1. vacancy-ordered double perovskite Cs2SnCl6 (No. 225), -1.2% (001) biaxial strain: vdW-DF-cx strain energy per atom 0.509 meV atom⁻¹, mean in-plane stress (negative in compression) -0.247 GPa
2. monoclinic Ga5AlP4As2 (No. 8), -3% (100) biaxial strain: PET-OMat-S+D3(BJ) (machine-learned potential) strain energy per atom 15.66 meV atom⁻¹, mean in-plane stress (negative in compression) -4.118 GPa
3. trigonal CdSiMoO6 (No. 149), +3.6% strain along [1-100], no Poisson relaxation: GGA-PBEsol strain energy per atom 12.02 meV atom⁻¹, tension-positive uniaxial stress 9.664 GPa
4. orthorhombic In2Ga2SeTe3 (No. 42), +1.2% (001) biaxial strain: GGA-PBEsol strain energy per atom 1.405 meV atom⁻¹, mean in-plane stress (negative in compression) 0.782 GPa
5. Ga2TeSe (P3m1), +0.8% biaxial strain in the (0001) plane: PBE+D3(BJ) strain energy per atom 0.810 meV atom⁻¹, mean in-plane stress (negative in compression) 0.697 GPa
6. rhombohedral Sc2AlGaO6 (No. 146), -1.2% (0001) biaxial strain: GGA-PBE strain energy per atom 4.219 meV atom⁻¹, mean in-plane stress (negative in compression) -5.110 GPa
7. orthorhombic Cd2SSe (No. 31), strained +3.6% in shear between [100] and [010]: PET-MAD-S 1.6 (machine-learned potential) strain energy per atom 1.651 meV atom⁻¹, tangential stress 0.534 GPa
8. orthorhombic CuInPCl (No. 24), +2% biaxial strain parallel to (001), zero out-of-plane strain: GGA-PBEsol strain energy per atom 5.106 meV atom⁻¹
9. orthorhombic HfZrTi2O8 (No. 44), +1.6% (001) biaxial strain: MACE-MPA-0 (machine-learned potential) strain energy per atom 5.719 meV atom⁻¹, mean in-plane stress (negative in compression) 4.717 GPa
10. monoclinic HfCl4 (No. 13), under uniaxial strain of -1% in the [001] direction: PBE+D3(BJ) strain energy per atom 0.525 meV atom⁻¹, tension-positive uniaxial stress -0.357 GPa
11. MgCd2ZnO4 (P3m1), -0.5% biaxial strain in the (11-20) plane: MACE-MPA-0 (machine-learned potential) strain energy per atom 0.333 meV atom⁻¹, mean in-plane stress (negative in compression) -0.729 GPa
12. Cu2InAlO4 (Imm2), -3% biaxial strain in the (100) plane, other dimensions held: SevenNet-l3i5+D3(BJ) (machine-learned potential) strain energy per atom 33.32 meV atom⁻¹, mean in-plane stress (negative in compression) -16.14 GPa
13. orthorhombic Cd2ZnS2Se (No. 44), -2.4% biaxial strain parallel to (010), zero out-of-plane strain: DFT-LDA strain energy per atom 13.41 meV atom⁻¹, mean in-plane stress (negative in compression) -4.011 GPa
14. rhombohedral CdZnSe2 (No. 160), +3% biaxial strain parallel to (0001), zero out-of-plane strain: GGA-PBEsol strain energy per atom 16.13 meV atom⁻¹, mean in-plane stress (negative in compression) 3.452 GPa
15. MoPt2-type VPt2 (No. 71), +1.2% (100) biaxial strain: MEAM (force field) strain energy per atom 5.647 meV atom⁻¹, mean in-plane stress (negative in compression) 4.748 GPa
16. monoclinic MgMo4Al (No. 12), +2.4% biaxial strain parallel to (001), zero out-of-plane strain: PET-OMat-S (machine-learned potential) strain energy per atom 17.61 meV atom⁻¹, mean in-plane stress (negative in compression) 6.862 GPa